1. CsPbInBr₄Cl₂ in C2, #5: DFT (r2SCAN) m_h* (harmonic average over directions) 4.435 m₀, ΔE_mix vs. P312 CsPbInCl₆ and P312 CsPbInBr₆ -1.537 meV atom⁻¹
2. InAl2P3 in Cc: DFT (r2SCAN) m_h* (harmonic average over directions) 0.325 m₀, Hill shear modulus 45.79 GPa, isotropic Young's modulus in the Voigt–Reuss–Hill (VRH) scheme 116.1 GPa, Poisson's ratio (Hill) 0.268, hardness (Vickers, empirical estimate) 6.914 GPa, polycrystalline longitudinal sound velocity 6.625 km/s
3. Na₅RuO₄ in C2/m, #12: DFT-PBEsol (remark: doubtful) m_h* (harmonic average over directions) 2.309 m₀
4. Sr₂HgAsSb in Cmc2₁, #36: TASK m_h* (harmonic average over directions) 0.370 m₀